compound & case & functional & remark & result \\
\hline
gaseous Si(OH)2(OEt)⁻ & singlet, anion of: ethoxodihydroxosilicon & ωB97X-D3(BJ) & - & zero-point energy 2.660 eV \\
gaseous TiOCl2 & name: dichlorooxotitanium & ωB97X-D3(BJ) & - & zero-point energy 0.153 eV \\
gaseous CrO2F2⁻ & doublet, anion of: difluorodioxochromium & ωB97X-D3(BJ) & - & zero-point energy 0.296 eV; lowest harmonic wavenumber 205 cm-1; highest harmonic wavenumber 1057 cm-1 \\
gaseous PtH2 & name: platinum dihydride & ωB97X-D3(BJ) & - & zero-point energy 0.356 eV \\
gaseous Ir(PF3)4 & name: tetrakis(trifluorophosphine)iridium & ωB97X-D3(BJ) & - & zero-point energy 1.184 eV \\
gaseous ZrF4(OMe2) & name: (dimethyl ether)tetrafluorozirconium & ωB97X-D3(BJ) & - & zero-point energy 2.474 eV \\
gaseous AlBr3(NHMe2) & name: tribromo(dimethylamine)aluminium & ωB97X-D3(BJ) & - & zero-point energy 2.745 eV \\
gaseous Ni(OH) & name: hydroxonickel & ωB97X-D3(BJ) & - & zero-point energy 0.325 eV \\
gaseous ReOCl2⁺ & triplet, cation of: dichlorooxorhenium & ωB97X-D3(BJ) & a ground state's spin is unsure & zero-point energy 0.157 eV \\
gaseous TiF4(OMe2) & name: (dimethyl ether)tetrafluorotitanium & ωB97X-D3(BJ) & - & zero-point energy 2.521 eV \\
gaseous InMe(nPr) & name: methyl(propyl)indium & ωB97X-D3(BJ) & - & zero-point energy 3.485 eV \\
gaseous AlH2I⁺ & doublet, cation of: dihydridoiodoaluminium & ωB97X-D3(BJ) & - & zero-point energy 0.364 eV \\